Calculated properties

Within r²SCAN+rVV10, AuBrS2 (C2221) is found to have a conduction-band effective mass of 0.59 m_e. MgPd6Au2 (P42/mnm) was studied in r²SCAN, where its unscreened free-carrier plasma energy ħω_p equals 4.54 eV, its plasmonic quality factor −ε1/ε2 at 633 nm equals 0.57, its percentage of solar radiation absorbed by an opaque slab equals 32 %, its visible light transmittance of a 10 nm film equals 28 %, its hyperbolic window width equals 0.00 eV and its mean interband ε″ (800–2500 nm) equals 41.